Simulation summary

We ran rev-vdW-DF2 on atomic I adsorbed on Si-terminated TaSi2(10-12) precovered with 7.9 CH3O per nm² (1.53 nm² cell) (remark: the surface itself rearranges; the layer rearranges into a lower form than its reference; the layer has a lower arrangement that the search missed; the search may have missed a lower arrangement of the layer; may include a further rebuilding of the surface) and found that its closest I(ads)–Si(surf) contact is 2.99 Å and its closest I(ads)–Ta(surf) contact is 3.03 Å. We ran rev-vdW-DF2 on I adatom on Ni/Si-terminated NiSi(111) with 8.6 CO per nm² preadsorbed (1.16 nm² of surface per periodic cell) (remark: the surface itself rearranges; the layer rearranges into a higher form than its reference, and a lower one may exist) and found that its closest I(ads)–Si(surf) contact is 2.52 Å.